First-principles data

Within DFT (PBEsol), orthorhombic ordered Hf₀.₂₅Zr₀.₂₅Ti₀.₅O₂ (C222, #21) (-0.8% [001] uniaxial strain) is found to have a calculated direct band gap of 2.259 eV.
Within DFT (PBEsol), monoclinic ordered GaP₀.₃₇₅As₀.₃₇₅Sb₀.₂₅ (Pm, #6) (strained +3.6% in shear between [001] and [010]) (remark: doubtful: the gap is so narrow that the bands may be crossed or inverted) is found to have a calculated direct band gap of 0.065 eV.